formula  system  theory  remark  transition-state energy, ETS, with the bare neutral dangling bond and HF in the gas phase as the energy zero [eV]
Si DB with Si_2O backbonding near the HfO2/Si(001) interface  0.6 Å into the Si from interface 2, the lower (001) face of Si against HfO2, total charge 0, reaction: among the atoms of Si• + HF, a step that breaks Hf-F and O-Hf and forms Si-F  r2SCAN+rVV10  one path at one site in one model; a more direct path may be much lower; not checked against measurements  -0.31